Simulation summary

Calculations on hessite (silver telluride) (biaxial ε∥ = -3%, (010) plane) with PBEsol yield a maximum first-shell Ag–neighbour separation r_max of 3.148 Å and an εzz (z normal to the (010) plane) of 3.778 %.

With PET-MAD-S 1.6+D3(BJ) (machine-learned potential), we obtain for Al3As3BiGa in No. 160 an elastic constant C44 of 31.39 GPa, a Hill-averaged Poisson ratio of 0.265, a longitudinal acoustic velocity (polycrystalline average) of 4.666 km s⁻¹, a polycrystalline shear wave velocity of 2.640 km s⁻¹ and a θD^el of 300.4 K.

With EAM (force field), we obtain for A15 AuTa3 in No. 223 (biaxial ε∥ = -1.5%, (110) plane) an E_strain of 5.617 meV/atom and an average in-plane normal stress (+ tensile, − compressive) of -3.176 GPa.

With r²SCAN+rVV10, we obtain for O12Te3W in No. 25 an atomic volume of 11.4 Å³/atom.

With r2SCAN, we obtain for wurtzite zinc oxide in No. 186 an elastic constant C33 of 238.8 GPa and an elastic constant C44 of 34.10 GPa. Experiment gives ZnO (P63mc) a C33 of 209 GPa (hexagonal 6 mm, single crystal, 298 K) and a C44 of 42.5 GPa (hexagonal (6mm), single crystal).

Calculations on In3N4Sc in No. 156 with LDA yield a conduction-band effective mass of 0.11 m_e.

Calculations on NiPSc in No. 216 with PBEsol+U yield a Hill-averaged Poisson ratio of 0.275, a longitudinal acoustic velocity (polycrystalline average) of 6.900 km s⁻¹, a polycrystalline shear wave velocity of 3.842 km s⁻¹ and a θD^el of 523.7 K.

Calculations on Se2Te2TiW in No. 156 with rev-vdW-DF2 yield an atomic volume of 23.6 Å³/atom.